| Formula | Symmetry | Theory | Result |
|---|---|---|---|
| Mg2Mn3O8 | P63mc | r2SCAN+U | theoretical smallest direct gap 1.96 eV |
| Ba₂MgSeO₆ | Fm-3m | HSE06 | theoretical smallest direct gap 2.65 eV; bandgap calculated with spin–orbit coupling (SOC) 2.64 eV |
| In₂PaTaO₈ | Cmmm | r²SCAN | theoretical smallest direct gap 3.51 eV; bandgap calculated with spin–orbit coupling (SOC) 3.17 eV |
| LiGaPaCl6 | P-31c | HSE06 | theoretical smallest direct gap 3.38 eV |
| LiNiPaO₄ | Imma | HSE06 | theoretical smallest direct gap 4.60 eV; bandgap calculated with spin–orbit coupling (SOC) 4.42 eV |
| Cs₄OsO₆ | R-3c | HSE06 | theoretical smallest direct gap 2.79 eV; bandgap calculated with spin–orbit coupling (SOC) 2.60 eV; theoretical SOC-corrected minimum direct gap 2.60 eV |
| LuTeI | P3m1 | r2SCAN+rVV10 | theoretical smallest direct gap 2.82 eV; bandgap calculated with spin–orbit coupling (SOC) 1.84 eV |
| Cs5SbSe4Cl2 | Amm2 | r2SCAN+rVV10 | theoretical smallest direct gap 2.01 eV; bandgap calculated with spin–orbit coupling (SOC) 1.99 eV |
| C₃₆H₃₀Br₂MnO₂P₂ | P1 | HSE06 | theoretical smallest direct gap 4.21 eV |
| Ba2USe2S2 | I4/mmm | HSE06 | theoretical smallest direct gap 1.23 eV |
| RbLiHfO₃ | Cmcm | HSE06 | theoretical smallest direct gap 6.06 eV; bandgap calculated with spin–orbit coupling (SOC) 5.75 eV; theoretical SOC-corrected minimum direct gap 6.05 eV |
| NaPuBe₂H₈ | P-3 | HSE06 | theoretical smallest direct gap 1.99 eV |
| Mg₂VBr₆ | C2/m | r2SCAN+U+rVV10 | theoretical smallest direct gap 3.32 eV |
| K₂SnAs₂O₆ | P-3m1 | HSE06 | theoretical smallest direct gap 4.68 eV; bandgap calculated with spin–orbit coupling (SOC) 4.18 eV; theoretical SOC-corrected minimum direct gap 4.68 eV |
| Fr₂RbAt₃ | P-3m1 | HSE06 | theoretical smallest direct gap 3.81 eV; bandgap calculated with spin–orbit coupling (SOC) 2.89 eV; theoretical SOC-corrected minimum direct gap 2.89 eV |
| C₁₂H₈N₂O₄Se | C2/c | HSE06 | theoretical smallest direct gap 2.43 eV; bandgap calculated with spin–orbit coupling (SOC) 2.43 eV |